Calculated properties

When Hf5MoCo4 (space group P4/mmm) is calculated with GGA-PBEsol, the DOS within ~0.2 eV of EF is 0.916 states/eV per atom, the spin polarization P close to the Fermi level is 1.28 % and the highest spin magnetic moment among all atomic sites is 0.643 Bohr magnetons.